First-principles data

With r2SCAN, we obtain for Mg$_{2}$O$_{6}$ScTa (space group No. 146) a r2SCAN gap without the coupling of 4.94 eV.

With r2SCAN, we obtain for F$_{6}$KNaTh (space group No. 147) an electron density of states mass of 9.3 m_e, an effective density of conduction states at 300 K of 7.1e+20 per cm³, a distance to the next conduction band of 0.10 eV, a hole mass of 14 m_e, a hole density of states mass of 22 m_e and an effective density of valence states at 300 K of 2.6e+21 per cm³.

Calculations on orthorhombic bismuth tungstate (space group No. 29) with r2SCAN shifted to the HSE06 gap yield a refractive index at 589 nm (along a) of 2.43, a refractive index at 589 nm (along b) of 2.45 and a refractive index at 589 nm (along c) of 2.39.

With r2SCAN+rVV10, we obtain for C$_{10}$H$_{7}$CuN$_{7}$O (space group No. 2) a mean Bader basin volume (Cu) of 9.8 Å³, a mean Bader basin volume (C) of 8.8 Å³, a mean Bader basin volume (O) of 12.8 Å³, a mean Bader basin volume (N) of 17.9 Å³ and a mean Bader basin volume (H) of 5.3 Å³.

Calculations on BiIn$_{5}$Sn (space group No. 123) with r2SCAN yield a bulk modulus of 42 GPa.

Calculations on MgAgP (space group F-43m) with r2SCAN yield an electrons per atom (filled shells, Ag 4d) of 9.9, a band centre from the valence band top (filled shells, Ag 4d) of -4.97 eV, an electrons per atom (filled shells, P 3p) of 4.8 and a band centre from the valence band top (filled shells, P 3p) of -3.32 eV.

Calculations on Cu2PdTe2Se (space group C2/m) with r2SCAN yield a colour CIELAB (L*) of 81, a colour CIELAB (a*) of -5, a colour CIELAB (b*) of 21 and a colour CIELAB (C*) of 22.

With r2SCAN, we obtain for CuIr$_{4}$P$_{3}$Y$_{2}$ (space group No. 115) a states at Fermi level with spin-orbit coupling of 0.32 per eV per atom and a cohesive energy with spin-orbit coupling of 5.75 eV/atom.